| Crystal | Space group | Theory | Result | expt. |
|---|---|---|---|---|
| NaMg4AlP4 | P-3m1 | LAK | net magnetic moment μ 0.00 μB/atom | - |
| barium calcium magnesium nitride (BaCaMgN2) | P3m1, trigonal | GGA-PBEsol | calculated density 4.31 g cm⁻³ | - |
| Br3Cl2Sc | C2/m, monoclinic | r2SCAN+rVV10 | net magnetic moment μ 0.00 μB/atom | - |
| indium sesquiselenide (In2Se3) | Cm, monoclinic | r2SCAN meta-GGA | E_f -0.67 eV per atom | In2Se3 (phase not stated): formation enthalpy = -345.6 kJ/mol (298 K) |